Calculated properties

| crystal | case | method | remark | result |
|---|---|---|---|---|
| gas-phase reaction Cu(dmap) + H2O → Cu(OH) + Hdmap | dmap: 1-dimethylamino-2-propoxo | ωB97M(2)//PBE0-D3(BJ) | not checked against measurements | reaction enthalpy at 298 K 59.5 kJ/mol |
| vapor-phase conversion of PtCl2(CO) and N2O to PtOCl2(CO) and N2 via oxygen transfer | - | r2SCAN-D4//ωB97X-D3(BJ) | the same calculation in ωB97M-V missed its lab check on transition metals' reaction enthalpies; strong spin-orbit coupling is left out | reaction enthalpy at 298 K -31.8 kJ/mol |
| gas-phase reaction NbCl5 + HF → NbFCl4 + HCl | - | ωB97M(2)//PBE0-D3(BJ) | not checked against measurements | reaction enthalpy at 298 K -27.1 kJ/mol |
| gas-phase reaction SiMe3(NHSiMe3) + H2O → SiMe2(NHSiMe3)(OH) + CH4 | - | ωB97M-V//PBE0-D3(BJ) | - | reaction enthalpy at 298 K -111.6 kJ/mol; Gibbs energy of reaction at 298 K and 1 bar -109 kJ/mol; Gibbs energy of reaction at 500 K and 1 bar -108 kJ/mol; Gibbs energy of reaction at 700 K and 1 bar -106 kJ/mol |
| the gas-phase reaction CH3CH(CH3)CH2CH(CH3)CH3 → CH3CH(CH2)CH3 + CH3CHCH3 | - | CCSD(T)//PBE0-D3(BJ) | - | reaction enthalpy at 298 K 363.1 kJ/mol |
| gas-phase reaction ZnH(NEt2) → Zn + HNEt2 | - | ωB97M(2)//PBE0-D3(BJ) | not checked against measurements | reaction enthalpy at 298 K 10.1 kJ/mol |
| gas-phase reaction AlH2(Me-amd) → AlH(Me-amd) + H | Me-amd: N,N'-dimethylacetamidinate | RPBE//PBE0-D3(BJ) | not checked against measurements | reaction enthalpy at 298 K 333.2 kJ/mol |
| gas-phase reaction Al(C2H5)2(dmap) → Al(dmap) + CH3CH2CH2CH3 | dmap: 1-dimethylamino-2-propoxide | optB88-vdW//PBE0-D3(BJ) | not checked against measurements | reaction enthalpy at 298 K 120.7 kJ/mol |
| gas-phase reaction Al(iPr-amd)(CH3)2 → Al(CH3CH(CH3)NC(CH2)NCH(CH3)CH3)(CH3) + CH4 | iPr-amd: N,N'-diisopropylacetamidinate | ωB97M(2)//PBE0-D3(BJ) | not checked against measurements | reaction enthalpy at 298 K 138.8 kJ/mol |
| gas-phase abstraction Cu(acac)2 + OH → Cu(CH3C(O)CHC(CH2)O)(acac) + H2O | acac: acetylacetonate | PW6B95-D3(BJ)//ωB97X-D3(BJ) | the same calculation in ωB97M-V missed its lab check on transition metals' reaction enthalpies | reaction enthalpy at 298 K -98.3 kJ/mol |
| gas-phase oxidative-addition pathway from RhCl(PF3)2 + H2O to RhH(OH)Cl(PF3)2 | - | PBE0-D3(BJ)//ωB97X-D3(BJ) | the same calculation in ωB97M-V missed its lab check on transition metals' reaction enthalpies; a species has a lower, rearranged form | reaction enthalpy at 298 K 22.1 kJ/mol |
| the gas-phase reaction P(NMe2)3 → PH(NMe2)2 + MeN=CH2 | - | PBE0-D3(BJ) | not checked against measurements | reaction enthalpy at 298 K 122.1 kJ/mol; reaction entropy at 298 K and 1 bar 181 J/(mol K) |
| gas-phase reaction Ru(CH2CHCH2)2(cod) → Ru(CH2CHCH2)2 + cod | cod: 1,5-cyclooctadiene | optB88-vdW//PBE0-D3(BJ) | not checked against measurements; a ground state's spin is unsure | reaction enthalpy at 298 K 235.9 kJ/mol |
| the gas-phase reaction SeH(NiPr2) → SeH(NHiPr) + propene | - | ωB97M-V//PBE0-D3(BJ) | not checked against measurements | reaction enthalpy at 298 K 66.9 kJ/mol; Gibbs energy of reaction at 298 K and 1 bar 10 kJ/mol; Gibbs energy of reaction at 500 K and 1 bar -29 kJ/mol; Gibbs energy of reaction at 700 K and 1 bar -68 kJ/mol |
| gas-phase reaction HF + SiH(OSiH3)3 → H2 + SiF(OSiH3)3 | second reactant: a molecular model of a hydride; surface modeled: silica | r2SCAN-D4//ωB97X-D3(BJ) | not checked against measurements | reaction enthalpy at 298 K -154.6 kJ/mol |
| the gas-phase ligand exchange MoF5 + SiH2Cl2 → MoClF4 + SiH2ClF | - | PBE0-D3(BJ)//ωB97X-D3(BJ) | not checked against measurements | reaction enthalpy at 298 K -45.3 kJ/mol |